DFT results

Task: estimate the RPBE//rev-vdW-DF2 result for the reaction Mo(CH2CHCHCH2)3(g) + 24 N2O(g) → Mo(s) + 12 CO2(g) + 9 H2(g) + 24 N2(g) (remark: this method missed its lab check, putting depositions too far uphill).
Answer: electronic reaction energy -57.79 eV, reaction free energy with each gas at 1 bar (200 °C) -73.75 eV, reaction free energy with each gas at 1 bar (300 °C) -76.53 eV and reaction free energy with each gas at 1 bar (400 °C) -79.38 eV

Task: estimate the optB88-vdW//rev-vdW-DF2 result for the reaction Ru(C2H5)Cp(CO)2(g) + 2 CH3OH(g) → Ru(s) + 7/2 C2H4(g) + 2 HCHO(g) + 2 CO(g) (remark: this method missed its lab check, putting depositions too far uphill).
Answer: electronic reaction energy 4.64 eV, reaction free energy with each gas at 1 bar (200 °C) 0.85 eV, reaction free energy with each gas at 1 bar (300 °C) 0.16 eV and reaction free energy with each gas at 1 bar (400 °C) -0.51 eV

Task: estimate the optB88-vdW//rev-vdW-DF2 result for the reaction 1/2 [RhCl(CO)2]2(g) + 1/4 Si2H6(g) → Rh(s) + 1/2 SiCl2(g) + 2 CO(g) + 3/4 H2(g) (remark: this method missed its lab check, putting depositions too far uphill).
Answer: electronic reaction energy 1.47 eV, reaction free energy with each gas at 1 bar (200 °C) -0.33 eV, reaction free energy with each gas at 1 bar (300 °C) -0.67 eV and reaction free energy with each gas at 1 bar (400 °C) -1.00 eV

Task: estimate the RPBE//rev-vdW-DF2 result for the reaction 1/2 [IrCl3]2(g) + 3/14 Si3H8(g) → Ir(s) + 9/14 SiHCl3(g) + 15/14 HCl(g) (remark: this method missed its lab check, putting depositions too far uphill).
Answer: electronic reaction energy -3.24 eV, reaction free energy with each gas at 1 bar (200 °C) -3.82 eV, reaction free energy with each gas at 1 bar (300 °C) -3.93 eV and reaction free energy with each gas at 1 bar (400 °C) -4.05 eV